First-principles data

[RPBE] hexagonal Ta₂Co₃Ga(101̄2) in P6₃/mmc, no. 194 (remark: on (10−12), next to Co and Ta, at a higher saddle than the lowest, with the bond at 1.82 Å): RPBE energy of the N₂ dissociation transition state relative to the gas-phase molecule and clean surface = 0.35 eV
[RPBE] triclinic Mn₂Fe₇Si₃(010) in P1̄, no. 2 (remark: on the MnFe side of (010), next to Mn, at a higher saddle than the lowest, with the bond at 1.19 Å): RPBE energy of the N₂ dissociation transition state relative to the gas-phase molecule and clean surface = 0.24 eV
[RPBE] cubic NaLa₃Tl₄(110) in Im3̄m, no. 229 (remark: on the LaTl side of (110), next to La and Tl, at a higher saddle than the lowest, with the bond at 1.36 Å): RPBE energy of the N₂ dissociation transition state relative to the gas-phase molecule and clean surface = 0.07 eV
[RPBE] Ba32Ga12O in P-1, (001) surface (remark: on (001), next to Ba and Ga, at a higher saddle than the lowest, with the bond at 2.10 Å): RPBE energy of the N₂ dissociation transition state relative to the gas-phase molecule and clean surface = 0.16 eV
[RPBE] orthorhombic WCoB(210) in Pnma, no. 62 (remark: on (210), next to Co and W, at a higher saddle than the lowest, with the bond at 1.24 Å): RPBE energy of the N₂ dissociation transition state relative to the gas-phase molecule and clean surface = 0.91 eV
[RPBE] Ba5Ga2 in Ibam, (211) surface (remark: on (211), next to Ba and Ga, at a higher saddle than the lowest, with the bond at 2.03 Å): RPBE energy of the N₂ dissociation transition state relative to the gas-phase molecule and clean surface = 0.13 eV